First-principles data

| crystal | space group | system | functional | result |
|---|---|---|---|---|
| Hf$_4$Ti | R$\bar{3}$m, rhombohedral | - | DFT (r2SCAN) | D(E) averaged from about 0.2 eV below to about 0.2 eV above E$_F$ 0.863 states/eV per atom; spin polarization ratio near the Fermi energy -5.32 %; maximum atom-resolved spin moment 1.713 μ_B |
| Nb$_3$Ta$_2$V | R$\bar{3}$m, rhombohedral | - | LAK | D(E) averaged from about 0.2 eV below to about 0.2 eV above E$_F$ 0.863 states/eV per atom |
| C$_2$SiTa | Pmn2$_1$, orthorhombic | - | hybrid DFT (HSE06) | D(E) averaged from about 0.2 eV below to about 0.2 eV above E$_F$ 0.236 states/eV per atom |
| C$_2$GeSi$_3$ | Imm2, orthorhombic | - | HSEsol+SOC | D(E) averaged from about 0.2 eV below to about 0.2 eV above E$_F$ 0.112 states/eV per atom |
| LaNb2Ru3 | P4/mmm | +0.8% biaxial strain in the (100) plane | hybrid DFT (HSE06) | D(E) averaged from about 0.2 eV below to about 0.2 eV above E$_F$ 0.520 states/eV per atom; strain-induced change in total energy 2.691 meV/atom; half-trace of the in-plane stress tensor (compression negative) 2.961 GPa |
| Mg$_5$Sc$_3$ | I4/mmm, tetragonal | - | AM05 | D(E) averaged from about 0.2 eV below to about 0.2 eV above E$_F$ 0.914 states/eV per atom |
| BW$_2$ | I4/mcm, tetragonal | +4.5% uniaxial strain along [100], other dimensions held | WC | D(E) averaged from about 0.2 eV below to about 0.2 eV above E$_F$ 0.604 states/eV per atom |
| PbSiSn$_2$ | P$\bar{6}$m2, hexagonal | - | hybrid DFT (HSE06) | D(E) averaged from about 0.2 eV below to about 0.2 eV above E$_F$ 0.142 states/eV per atom |
| BaPd$_2$ | P6/mmm, hexagonal | - | DFT (r2SCAN) | D(E) averaged from about 0.2 eV below to about 0.2 eV above E$_F$ 0.230 states/eV per atom; average v$_F$ 4.265 10⁵ m/s; Hill shear modulus 21.70 GPa; Young's modulus (Voigt–Reuss–Hill average) 58.13 GPa; single-crystal elastic constant C11 114.3 GPa; single-crystal elastic constant C12 70.01 GPa |
| AgAlLaSr | F$\bar{4}$3m, cubic | on the lattice of SrLaAgSn | hybrid DFT (HSE06) | D(E) averaged from about 0.2 eV below to about 0.2 eV above E$_F$ 0.677 states/eV per atom; average v$_F$ 4.192 10⁵ m/s |
| YNiGa | P-6m2 | - | AM05 | D(E) averaged from about 0.2 eV below to about 0.2 eV above E$_F$ 0.783 states/eV per atom; average v$_F$ 4.252 10⁵ m/s |
| PtTiZr | I4mm, tetragonal | - | DFT (r2SCAN) | D(E) averaged from about 0.2 eV below to about 0.2 eV above E$_F$ 0.540 states/eV per atom; average v$_F$ 4.981 10⁵ m/s; isotropically averaged Drude plasma energy 4.702 eV; in-plane Drude plasma frequency 5.005 eV; free-carrier plasma energy in the c direction 4.026 eV; mean ρ$_0$ × λ over crystal directions 12.18 10⁻¹⁶ Ω m² |
| Ti$_2$ZnZr$_3$ | P4/mmm, tetragonal | on the lattice of MgZr3Ti2 | DFT (r2SCAN) | D(E) averaged from about 0.2 eV below to about 0.2 eV above E$_F$ 1.285 states/eV per atom; isotropically averaged Drude plasma energy 3.458 eV; in-plane Drude plasma frequency 3.743 eV; free-carrier plasma energy in the c direction 2.802 eV; mean ρ$_0$ × λ over crystal directions 13.49 10⁻¹⁶ Ω m²; ρλ perpendicular to the c-axis 10.73 10⁻¹⁶ Ω m² |
| CdGaNi$_2$ | P4/mmm, tetragonal | on the lattice of MgNi2Ga | DFT (PBEsol) | D(E) averaged from about 0.2 eV below to about 0.2 eV above E$_F$ 0.529 states/eV per atom; average v$_F$ 5.497 10⁵ m/s; isotropically averaged Drude plasma energy 6.565 eV; in-plane Drude plasma frequency 6.730 eV; free-carrier plasma energy in the c direction 6.221 eV; mean ρ$_0$ × λ over crystal directions 7.479 10⁻¹⁶ Ω m² |
| famatinite Cu3SbS4 | I-42m | - | vdW-DF3-opt1 | D(E) averaged from about 0.2 eV below to about 0.2 eV above E$_F$ 0.301 states/eV per atom |
| AlCaMgZn | F$\bar{4}$3m, cubic | at 6 GPa | LAK | D(E) averaged from about 0.2 eV below to about 0.2 eV above E$_F$ 0.253 states/eV per atom; average v$_F$ 10.46 10⁵ m/s |
| InO$_4$W | Cmmm, orthorhombic | +3% biaxial strain in the (001) plane, other dimensions held | vdW-DF-cx | D(E) averaged from about 0.2 eV below to about 0.2 eV above E$_F$ 0.212 states/eV per atom; strain-induced change in total energy 25.51 meV/atom; half-trace of the in-plane stress tensor (compression negative) 10.06 GPa |
| AgMoPt$_2$ | P4/mmm, tetragonal | - | optB88-vdW | D(E) averaged from about 0.2 eV below to about 0.2 eV above E$_F$ 0.561 states/eV per atom; average v$_F$ 5.501 10⁵ m/s |
| AgNiY$_2$ | Amm2, orthorhombic | - | DFT (PBEsol) | D(E) averaged from about 0.2 eV below to about 0.2 eV above E$_F$ 0.669 states/eV per atom; average v$_F$ 3.901 10⁵ m/s |
| Hf$_2$Ru | P$\bar{3}$m1, trigonal | - | WC | D(E) averaged from about 0.2 eV below to about 0.2 eV above E$_F$ 1.205 states/eV per atom |
| CuS$_4$V$_2$ | Imm2, orthorhombic | at 10 GPa | WC | D(E) averaged from about 0.2 eV below to about 0.2 eV above E$_F$ 0.595 states/eV per atom |
| AgHf$_2$Pd$_3$ | P4mm, tetragonal | -0.5% uniaxial strain along [001] | hybrid DFT (HSE06) | D(E) averaged from about 0.2 eV below to about 0.2 eV above E$_F$ 0.270 states/eV per atom; strain-induced change in total energy 0.248 meV/atom; longitudinal stress in uniaxial tension (+) or compression (−) -0.975 GPa |
| Ca2Zn2SiGe | P-6m2 | - | SG4 | D(E) averaged from about 0.2 eV below to about 0.2 eV above E$_F$ 0.202 states/eV per atom |
| CaGeSiZn$_2$ | I$\bar{4}$m2, tetragonal | - | r2SCAN+SOC | D(E) averaged from about 0.2 eV below to about 0.2 eV above E$_F$ 0.164 states/eV per atom |